Simulation summary

| crystal | case | method | remark | ¹⁷O quadrupole coupling C_Q (eQV_zz/h) [MHz] | electric-field-gradient (EFG) asymmetry η |
|---|---|---|---|---|---|
| amorphous InGaZnO4 | O atom (bonded to 1 In, 1 Ga and 2 Zn; to 1 In, 1 Ga and 1 Zn without the defect; 3.79 Å from the defect) at interstitial H (charge +1; as a hydroxyl; nearest metals Zn at 2.3 Å, Zn at 2.6 Å, Zn at 2.6 Å, Zn at 2.7 Å and Ga at 2.8 Å) | r2SCAN | such values missed their lab check; a learned potential made the glass | 2.10 | 0.54 |